Sn7Si (P-43m) was studied in DFT-PBEsol, where its volume equals 33 Å³/atom.

Within DFT-r2SCAN, PbRuO3 (Pm-3m) (remark: doubtful) is found to have a volume of 12 Å³/atom.

MoCrO6 (P4mm) was studied in SevenNet-l3i5 (machine-learned potential), where its volume equals 15 Å³/atom.

AlAuSb4O12 (P2/m) was studied in DFT-PBE, where its volume equals 12 Å³/atom.